PBEsol ΔSCF on r2SCAN+rVV10 geometries predicts that a Cu atom (in C5H7CuO2; bonded to 2 O, and to 3 Ir of the surface) of the adsorbed product of the step Cu(acac)2 → Cu(acac)* + acac* on bare Ir(111) (coverage 0.98 per nm²) (remark: not checked against measurements; the product may have lower forms; less sure for a transition metal in a compound) has a core-level Cu 2p3/2 binding-energy shift (relative to Cu bonded to 2 O and 2 C in gaseous Cu(hfac)(vtms), after adding the adsorbate-free surface's work function) of -2.31 eV.
LC-ωPBE-D3(BJ)/SMD//B3LYP-D4 gives the Ge(GeH3)2(OH)-GeH3 + CH3COOOH reaction (aqueous Ge-Ge oxidation, cluster model of Ge) (3 further explicit waters, etchant at 1 mol/L, one-step oxidation) (remark: this method missed its lab check; ωB97M-V's barriers for Ge and SiGe are far above those from measured etch rates) a Gibbs energy barrier at 25 °C (largest rise from the reactants or any minimum reached first) of 140.2 kJ/mol and a log10 of the Eyring rate per bond in s⁻¹ (25 °C, 1 mol/L of etchant) of -11.8.
RPBE on rescaled r2SCAN geometries gives S at a vacancy trap on the Ti sublattice of tetragonal titanium trialuminide (space group I4/mmm, #139) (S next to 3 Ti and 9 Al, one Al atom moved from its own site to a site of Ti, including the vacancy's formation, S taken from S2 gas, removed Ti referred to the pure element) (remark: not checked against measurements) a solution energy (without zero-point energy) of 1.56 eV and a solution energy (with zero-point energy from r2SCAN) of 1.58 eV.
CCSD(T)//ωB97X-D3(BJ) predicts that the gas-phase dissociative ionization e⁻ + BCl2(acac) → BCl(acac)⁺ + Cl + 2 e⁻ (acac: acetylacetonato) (remark: not checked against measurements) has a thermochemical threshold energy at 0 K of 9.52 eV.